breaking of the Si-O bond in a cluster model of SiO2, SiF3-OSi(OH)3, on reaction with F⁻ in the aqueous phase, 3 extra explicit H2O, [etchant] = 1 M, associative pathway
functional: DLPNO-CCSD(T)/CBS//B3LYP-D4 plus ωB97M-V/SMD solvation
remark: this method missed its lab check; no saddle was found, so a constrained structure stands in for it; in ωB97M-V/SMD it lies below a neighboring minimum, so is no barrier from that side
Gibbs free energy of the first transition state (Si-F bond formation) relative to the separated reactants at 25 °C: 13.9 kJ mol⁻¹

the aqueous cleavage of the Si-O bond of SiF3-OSiH3 (a cluster model of SiO2) by water (helped by NH3), 3 further explicit waters, etchant at 1 mol/L, associative path
functional: ωB97M-V/C-PCM//B3LYP-D4
remark: this method missed its lab check; no saddle was found, so a constrained structure stands in for it; in ωB97M-V/SMD it lies below a neighboring minimum, so is no barrier from that side
Gibbs free energy of the first transition state (Si-O bond formation) relative to the separated reactants at 25 °C: 33.4 kJ mol⁻¹

aqueous silicon–hydrogen bond oxidation in the Si(SiH3)2F–H cluster model of Si with H2O2 as the oxidizer, 1 M etchant, +3 explicit H2O, multi-step oxidation
functional: r2SCAN-D4/SMD//B3LYP-D4
remark: this method missed its lab check; in ωB97M-V/SMD it lies below a neighboring minimum, so is no barrier from that side
ΔG at 25 °C from the separated reactants to the first transition state (Si–O bond formation with hydrogen transfer): 26.4 kJ mol⁻¹

splitting of the silicon–hydrogen bond of Si(GeH3)2F–H (a cluster mimicking SiGe) by solvent water, extra explicit H2O: 3, medium: pure water, mechanism: associative
functional: r2SCAN-D4/SMD//B3LYP-D4
remark: this method missed its lab check; in ωB97M-V/SMD it lies below a neighboring minimum, so is no barrier from that side
Gibbs free energy of the first transition state (Si-O bond formation and 2 H transfers) relative to the separated reactants at 25 °C: 52.6 kJ mol⁻¹

cleavage of the Ge–H bond in the germanium cluster model Ge(GeH3)(OH)2–H by HF in aqueous solution, 3 extra explicit H2O, [etchant] = 1 M, associative pathway
functional: r2SCAN-D4/SMD//B3LYP-D4
remark: this method missed its lab check; in ωB97M-V/SMD it lies below a neighboring minimum, so is no barrier from that side
Gibbs free energy of the first transition state (Ge-F bond formation and 2 H transfers) relative to the separated reactants at 25 °C: 44.5 kJ mol⁻¹

the aqueous cleavage of the As-O bond of As(OH)2-OAs(OH)2 (a cluster model of the native oxide of a III-V compound of As) by F⁻, 3 further explicit waters, etchant at 1 mol/L, associative path
functional: ωB97M-V/C-PCM//B3LYP-D4
remark: this method missed its lab check; the vibrations don't confirm a saddle
Gibbs free energy of the first transition state (As-F bond formation) relative to the separated reactants at 25 °C: 38.5 kJ mol⁻¹

reaction in which Br2 in water oxidizes the germanium–sulfur bond of the GeS2 model cluster GeH2(OH)-SGeH3, 1 M etchant, +3 explicit H2O, multi-step oxidation
functional: r2SCAN-D4/SMD//B3LYP-D4
remark: this method missed its lab check; no saddle was found, so a constrained structure stands in for it; in ωB97M-V/SMD it lies below a neighboring minimum, so is no barrier from that side
Gibbs free energy of the first transition state (S-Br bond formation) relative to the separated reactants at 25 °C: 32.7 kJ mol⁻¹
Gibbs energy of the fourth transition state relative to the separated reactants (Br-Br breaks, 25 °C): -25.5 kJ/mol

OH⁻-induced rupture of the Si–F bond of SiH3-F in aqueous media, 3 extra explicit H2O, [etchant] = 1 M, associative pathway
functional: r2SCAN-D4/SMD//B3LYP-D4
remark: this method missed its lab check; no saddle was found, so a constrained structure stands in for it; in ωB97M-V/SMD it lies below a neighboring minimum, so is no barrier from that side
ΔG at 25 °C from the separated reactants to the first transition state (Si–O bond formation with hydrogen transfer): 28.7 kJ mol⁻¹